Simulation summary

compound  symmetry  system  theory  remark  result
Ga4Al2P3Sb3  Cm  Ge substituting for Al (next to 2 P and 2 Sb), 1 in 6  vdW-DF-cx  -  computed gap between filled and empty levels 0.000 eV
AlCo$_{2}$Zr$_{2}$  No. 71  V$_{Zr}$ (q = 0), vs. pure elements, 30 atoms/cell  DFT-HSE06  doubtful: it includes the strain energy of another functional's geometry  formation energy 3.48 eV
FeMnSi$_{2}$  No. 123  Co$_{Fe}$, substituted fraction x = 1/8  DFT-PBEsol  -  substitution energy -0.15 eV
AlGaMgO$_{4}$  No. 12  V$_{O}$ (q = 0) (next to 3 Ga and 2 Mg), 42-site supercell  HISS  -  computed widest gap near the Fermi level 4.848 eV; computed gap between filled and empty levels 4.848 eV
In3AlN3P  P3m1  (11-20) surface, 7.1 Å film  DFT-PBEsol  -  computed band gap 0.54 eV
CoMo$_{5}$Ta$_{6}$(0 0 1)  No. 71  slab thickness = 13.5 Å  DFT-PBEsol  -  computed band gap 0.00 eV
Al$_{5}$Ga$_{2}$InP$_{8}$  No. 6  -  DFT-r2SCAN  -  lattice constant a 6.410 Å; lattice constant b 3.893 Å; lattice constant c 13.51 Å
Sn$_{2}$IrRhBa  No. 129  Ag$_{Rh}$, 25% Ag substitution  DFT-r2SCAN  -  density of states within about 0.4 eV of the Fermi level 0.643 states/eV per atom